Computed values

InN (indium(III) nitride) by HSE06 → theoretical energy band gap 0.8 eV; vs experimental value: band gap = 0.7 eV (300 K, direct)
ordered AlTe0.25Se0.5S0.25 (space group P3m1, #156) by PBE+D3(BJ) → heat of formation -0.6 eV per atom
SnZrSr2O6 (space group I4/m, #87), [001] axis strained uniaxially by -0.8% by MACE-MPA-0 (machine-learned potential) → strain energy per atom 0.723 meV atom⁻¹, uniaxial tensile stress (negative in compression) -2.088 GPa
PbHfBa2O6 (space group P4/mmm, #123) by MACE-MPA-0 (machine-learned potential) → isotropic shear modulus μ (Hill approximation) 71.14 GPa, polycrystalline Young's modulus (Hill) 179.8 GPa
GaSbSe2Te, 2D sheet, in-plane strain: +1.5%, biaxial by LDA+SOC → theoretical smallest direct gap 0.347 eV
ZrTiO4 (space group P2/c), +2% biaxial strain in the (010) plane by PBE → strain energy per atom 5.938 meV atom⁻¹, half-trace of the in-plane stress tensor (compression negative) 3.607 GPa
MnLiS2 (space group C2/m, #12) by PBEsol (remark: not the ground state) → theoretical energy band gap 0.0 eV
YMn4Ni (space group Cmcm) by PBE → highest spin magnetic moment among all atomic sites 3.500 μ_B